Simulation summary

The (100) surface of CsLiCl2 in P4/nmm (12.1 Å film) was studied in PBEsol+D3, where its ionization potential equals 6.15 eV.

Within PBEsol, the (0 1 0) face of Zr3CoBi in P21/m (7.9 Å thin film) is found to have a surface energy of 1.74 J/m².

The (1 0 1) face of NbV4Mn5 in P4/mmm (5.6 Å thin film) was studied in r²SCAN, where its mean distance to the nearest neighbour equals 2.289 Å, its distance between the film's outermost nuclei equals 4.769 Å and its shortest distance between two atoms equals 2.192 Å.

A (11-20) film of YScAu2Ga2 (about 9 Å thick, with Ag for the outermost Au) was studied in PBEsol, where its mean distance to the nearest neighbour equals 2.693 Å, its height between the outermost atoms equals 6.939 Å and its distance from a replaced site to the nearest atom of the rest of the film equals 2.582 Å.

Within BLYP, the (1 1 0) face of NbMo2 in I4/mmm (9.0 Å thin film) is found to have a work function of 3.64 eV.

Within r2SCAN+D4, the point defect Se_{I} (site 2 of 2) in Cs4AgI3 in Cmmm (sublattice concentration 1/12) (remark: doubtful: it includes the strain energy of another functional's geometry) is found to have a substitution energy of 2.51 eV.

Within PBEsol, Sr substituting for Mg (2-fold site) in MgB7 in C2/m (1 in 8) is found to have a substitution energy of -1.04 eV.

A freestanding sheet of LuHCl in R-3m (1L) was studied in rVV10, where its formation energy equals -1.42 eV per atom.

The point defect Mg_{In} in Ta3In in Pm-3n (sublattice concentration 1/8) was studied in r²SCAN, where its lattice constant a equals 5.293 Å, its mean distance from the doped site to its 12 nearest neighbours equals 2.929 Å and its change in volume per atom equals -0.276 %.

SrRh3Zn2 in P6/mmm was studied in PBEsol, where its density of states within about 0.4 eV of the Fermi level equals 1.048 states/eV per atom, its shear modulus (Hill average) equals 54.98 GPa, its Young's modulus (Hill average) equals 144.8 GPa, its elastic constant C11 equals 186.7 GPa, its elastic constant C12 equals 99.12 GPa and its elastic constant C13 equals 93.85 GPa.

Within r²SCAN, the point defect C_{P} (4-fold site) in RbZn4P3 in R-3m (sublattice concentration 1/12) is found to have a lattice constant a of 3.964 Å, a lattice constant c of 35.40 Å, a mean distance from the doped site to its 4 nearest neighbours of 2.021 Å and a change in volume per atom of -2.593 %.

Ti2Pd3Te8Se2 in P3m1 was studied in optB88-vdW, where its density of states within about 0.4 eV of the Fermi level equals 0.611 states/eV per atom.